isolated Mo adatom on 2 ML of pseudomorphic Ru on Cu(111) by transition-state theory on r2SCAN+rVV10 (remark: not checked against measurements; the adatom is partly embedded, or the surface buckles under it; probably depends on the cell's size; the slab's magnetism may be an artefact; the added element's arrangement is assumed; the prefactor is assumed, and may be tenfold off) -> hopping rate per path in the easiest direction at 25 °C 710 s⁻¹, hopping rate per path in the easiest direction at 100 °C 89000 s⁻¹, hopping rate per path in the easiest direction at 250 °C 2.4e+07 s⁻¹, hopping rate per path in the easiest direction at 400 °C 5.6e+08 s⁻¹
single tungsten adatom on ruthenium (0001) subjected to 1.5% in-plane biaxial compression by transition-state theory on RPBE with r2SCAN+rVV10's prefactor (remark: not checked against measurements) -> hopping rate per path in the easiest direction at 25 °C 120 s⁻¹, hopping rate per path in the easiest direction at 100 °C 14000 s⁻¹, hopping rate per path in the easiest direction at 250 °C 3.3e+06 s⁻¹, hopping rate per path in the easiest direction at 400 °C 6.7e+07 s⁻¹